Simulation summary

Task: estimate the ωB97X-D3(BJ) result for gaseous CHCl3⁺ (doublet, cation of: trichloromethane).
Answer: largest Cl–C–H bond angle 115 deg